DFT results

At the r2SCAN level, Sc4Si3Ge (Cm) shows an avg. distance from Si to its 2 NNs of 2.461 Å and an avg. distance from Ge to its 2 NNs of 2.505 Å.
According to r2SCAN, Y2Si3N6 (C2/m) has an avg. distance from Si to its 2 NNs of 1.749 Å.
At the HSE06 level, B2SiGe3P2 (C2, No. 5) shows an avg. distance from Si to its 2 NNs of 2.019 Å and an avg. distance from Ge to its 2 NNs of 2.079 Å.